Calculations on GaAsO$_{4}$ (space group I4$_{1}$/amd) with PBEsol+D3 yield a formation energy of -1.4 eV per atom. Measurements on GaAsO4 (P3121) find a formation enthalpy of -240.6 kcal/mol (298 K).
Calculations on Zr$_{2}$Nb$_{3}$Sc (space group P$\bar{6}$2m) with PET-OMat-S (machine-learned potential) yield a formation energy of 0.2 eV per atom.
With MACE-MPA-0 (machine-learned potential), we obtain for HfSc$_{2}$PbO$_{6}$ (space group R3) a formation energy of -3.1 eV per atom.
With r²SCAN, we obtain for AlZnPdTi (space group F$\bar{4}$3m) a formation energy of -0.5 eV per atom.
With vdW-DF2, we obtain for AlB2-type Ga$_{2}$Ba a formation energy of -0.6 eV per atom.
Calculations on Sr$_{2}$Ge$_{4}$Sb$_{3}$As (space group Cm) with AM05 yield a formation energy of -0.3 eV per atom.
With GGA-PBEsol, we obtain for ZrHfCSe (space group P6$_{3}$mc) a formation energy of -1.3 eV per atom.
With DFT-LDA, we obtain for CaSrBa$_{2}$ (space group P4mm) a formation energy of 0.0 eV per atom.